Computed values

formula	symmetry	theory	result
monoclinic TiPmCsSe₄	P2₁/m, No. 11	r2SCAN+rVV10	electron density of states mass 3.6 m_e; effective density of conduction states at 300 K 1.7e+20 per cm³; distance to the next conduction band 0.05 eV; hole mass 1.0 m_e; hole density of states mass 2.3 m_e; effective density of valence states at 300 K 8.9e+19 per cm³
weissbergite (TlSbS2)	P-1	r2SCAN+rVV10	mean electron effective mass 0.72 electron masses
Sc2AgGe2	P4/mbm	r²SCAN	mean Bader charge (Sc) 1.53 e; mean Bader charge (Ag) -0.68 e; mean Bader charge (Ge) -1.19 e
monoclinic Al₂CdSiO₆	C2/c, No. 15	r²SCAN	electrons per atom (filled shells, O 2p) 5.2; band centre from the valence band top (filled shells, O 2p) -2.77 eV
V2Co2Ir2ZnAl	P-4m2	r²SCAN	calculated band gap with spin-orbit coupling 0.00 eV
Sc4SnSbO	Cmcm	r²SCAN	absorption of a small sphere in water (400 to 700 nm) 16 μm²/μm³; absorption of a small sphere in water (700 to 1350 nm) 8.6 μm²/μm³
monoclinic Ti₂RhSe₆	C2/m, No. 12	r2SCAN+rVV10	interband ε2 (0.5 eV) 5.5; interband ε2 (0.75 eV) 10; interband ε2 (1 eV) 11; interband ε2 (1.25 eV) 13; interband ε2 (1.5 eV) 12; interband ε2 (2 eV) 11
orthorhombic CuTl₂Br₃Cl	Immm, No. 71	HSE	calculated band gap 0.47 eV
orthorhombic ScCuCsF₆	Imma, No. 74	r²SCAN	nearest neighbours (Cu–F) 1.88 Å; nearest neighbours (Sc–F) 2.00 Å; nearest neighbours (Cs–F) 3.18 Å
tetragonal CoMnNpP₂	I4̄m2, No. 119	HSE	calculated band gap 0.00 eV
triclinic MnAg₂KCl₆	P1, No. 1	HSE	sizes of the largest moments within atomic spheres (Mn) 4.48 μB; sizes of the largest moments within atomic spheres (Ag) 0.30 μB; sizes of the largest moments within atomic spheres (Cl) 0.14 μB
triclinic VIn₂MnCl₆	P1̄, No. 2	r2SCAN+U	mean Bader basin volume (Mn) 11.1 Å³; mean Bader basin volume (In) 29.5 Å³; mean Bader basin volume (V) 11.5 Å³; mean Bader basin volume (Cl) 27.8 Å³
monoclinic NiAc₂PbO₆	C2/m, No. 12	r2SCAN+U	electron mass (along b) 0.39 m_e; electron mass (at 27° from the normal to the ab plane) 0.46 m_e; electron mass (at 7° from [10−1]) 0.50 m_e
monoclinic Cu₂Sr₂TeO₆Br₂	P2₁/c, No. 14	r²SCAN	elastic constant (C44) 44.4 GPa; elastic constant (C55) 16.4 GPa; elastic constant (C66) 26.3 GPa; elastic constant (C15) -2.8 GPa; elastic constant (C25) 0.2 GPa; elastic constant (C35) 5.3 GPa
cubic Ir₅NiS₈	F4̄3m, No. 216	r²SCAN	permittivity at 633 nm (ε1) 7.6; permittivity at 633 nm (ε2) 7.9
tetragonal AuRu₂Nb₃	P4/mmm, No. 123	r²SCAN	resistivity times mean free path along worst axis 28.8 ×10⁻¹⁶ Ω m²
hexagonal Bi₂InAu₂	P6₃/mmc, No. 194	r2SCAN+rVV10	permittivity at 633 nm (ε1) -16; permittivity at 633 nm (ε2) 21
tetragonal Zn₅Ti₃	I4/mmm, No. 139	r²SCAN	magnetisation 0.090 T; spin polarisation at Fermi level -23 %
Ag2HgCl4	I-4	r2SCAN+rVV10	nearest neighbours (Hg–Cl) 2.54 Å; nearest neighbours (Ag–Cl) 2.60 Å
monoclinic SnGaIn₃	P2₁/m, No. 11	r²SCAN	states at the Fermi level 0.38 per eV per atom
monoclinic V₄O₉	C2/m, No. 12	r2SCAN+U	elastic constant (C11) 113 GPa; elastic constant (C12) 68.3 GPa; elastic constant (C13) 15.1 GPa; elastic constant (C22) 182 GPa; elastic constant (C23) 33.5 GPa; elastic constant (C33) 59.2 GPa
orthorhombic Pd₄CaAs₂	Cmmm, No. 65	r²SCAN	colour CIELAB (L*) 76; colour CIELAB (a*) 3; colour CIELAB (b*) 5; colour CIELAB (C*) 5
tetragonal RhWNb₂	P4/mmm, No. 123	r²SCAN	interband ε2 (3 eV) 18; interband ε2 (5 eV) 15
Ba3Ag3Al	C2/m	r²SCAN	electrons per atom (filled shells, Ba 5p) 6.0; band centre from the Fermi level (filled shells, Ba 5p) -14.39 eV; electrons per atom (filled shells, Ag 4d) 9.9; band centre from the Fermi level (filled shells, Ag 4d) -5.03 eV; electrons per atom (filled shells, Al 3p) 2.9; band centre from the Fermi level (filled shells, Al 3p) -1.89 eV